Computed values

Within PET-OMat-S (machine-learned potential), orthorhombic GeO6Si2 (C222, no. 21) is found to have an average volume per atom of 14.9 Å^3/atom.